At the LAK with a full core hole on r2SCAN geometries level, an O atom (neighbours Zn at 1.92 Å (which has 4 O), In at 2.08 Å (6 O), In at 2.09 Å (5 O)) in amorphous phase of InGaZnO4 (270 K/ps quench) (no defects, quench no. 5, restructured to lower energy, spectral broadening 1 eV, energy calibration based on the experimental peak position of ZnO) (remark: such values missed their lab check; a learned potential made the glass) shows an onset of the O K-edge absorption (where the cross-section reaches 0.25 Mb) of 531.39 eV, a centroid of the O K-edge absorption (over 528 to 548 eV) of 537.99 eV, a peak energy of the O K-edge absorption (1st of 2 peaks) of 534.1 eV and a peak energy of the O K-edge absorption (2nd of 2 peaks) of 536.3 eV.
According to r2SCAN with a full core hole, an O atom (neighbours Ga at 1.93 Å (which has 4 O), In at 2.04 Å (4 O), In at 2.20 Å (5 O), In at 2.50 Å (5 O); 2.03 Å from the defect) at an O vacancy (charge +2; the missing O was bonded to 1 In, 1 Ga and 1 Zn; nearest metals Ga at 2.1 Å, Zn at 2.1 Å, In at 2.2 Å, Ga at 3.1 Å and Ga at 3.3 Å) in a-InGaZnO (In:Ga:Zn = 3:2:1) (broadened by 1 eV, energy scale aligned to the experimental peak of ZnO) (remark: such values missed their lab check; a learned potential made the glass) has an onset of the O K-edge absorption (where the cross-section reaches 0.25 Mb) of 532.05 eV, a centroid of the O K-edge absorption (over 528 to 548 eV) of 538.60 eV, a peak energy of the O K-edge absorption (1st of 2 peaks) of 533.5 eV and a peak energy of the O K-edge absorption (2nd of 2 peaks) of 537.5 eV.
At the r2SCAN with half a core hole level, an O atom (neighbours Ga at 1.83 Å (which has 4 O), Ga at 1.86 Å (4 O), Zn at 1.94 Å (4 O)) in amorphous Ga-Zn oxide (Ga:Zn = 1:1) (defect-free, quenched sample 4, 1 eV broadening, energy scale calibrated to ZnO's measured peak) (remark: such values missed their lab check; a learned potential made the glass) shows an onset of the O K-edge absorption (where the cross-section reaches 0.25 Mb) of 532.67 eV, a centroid of the O K-edge absorption (over 528 to 548 eV) of 539.29 eV and a peak energy of the O K-edge absorption (the only peak) of 537.6 eV.
According to r2SCAN with half a core hole, an O atom (neighbours Zn at 1.98 Å (which has 4 O), Ga at 2.00 Å (5 O), Zn at 2.05 Å (4 O), In at 2.28 Å (6 O)) in a-InGaZnO (In:Ga:Zn = 2:1:3) (undefected host, quenched structure no. 6, broadening width 1 eV, energies corrected to reproduce the experimental peak in ZnO) (remark: such values missed their lab check; a learned potential made the glass) has an onset of the O K-edge absorption (where the cross-section reaches 0.25 Mb) of 532.26 eV, a centroid of the O K-edge absorption (over 528 to 548 eV) of 538.33 eV, a peak energy of the O K-edge absorption (1st of 2 peaks) of 535.9 eV and a peak energy of the O K-edge absorption (2nd of 2 peaks) of 541.5 eV.